First-principles data

| crystal | symmetry | case | theory | result |
|---|---|---|---|---|
| NbRuCo4 | F-43m | Al_Co center, 1 out of 16 | DFT-PBEsol | N(E) within ~0.4 eV of E_F 1.296 states/eV per atom; DOS spin polarization near E_F -34.72 %; total spin magnetic moment of the cell 20.14 μ_B; largest local spin magnetic moment μ_spin 1.381 μ_B |
| TiVGe | P4/nmm | (0 0 1) surface plane, 7.0 Å thick layer | PBEsol+DMFT | theoretical E_g 0.0 eV |
| In3Ga2AsSb4 | Cm | (0 1 0) surface plane, 6.7 Å thick layer | MACE-MPA-0+D3(BJ) (machine-learned potential) | surface energy γ 0.6 J m-2 |
| titanium monotelluride (TiTe) | Pnma | (0 0 1) surface plane, 10.0 Å thick layer | DFT-HSE06 | workfunction 4.0 eV |
| HfTiAg10 | I4/mmm | - | SevenNet-0 (machine-learned potential) | polycrystalline transverse sound velocity 1.292 km s⁻¹; elastic Debye temperature θ_D 165.8 K |
| Ni4ZnAl | C2/m | (1 0 0) surface plane, 11.5 Å thick layer | HISS | workfunction 4.2 eV |
| RbSbS2 | P-1 | (0 1 0) surface plane, 9.2 Å thick layer | MACE-MPA-0 (machine-learned potential) | surface energy γ 0.2 J m-2 |
| V4Cr2Mn3 | P-3m1 | (0001) surface, 14.9 Å film | DFT-r2SCAN | surface energy γ 3.8 J m-2 |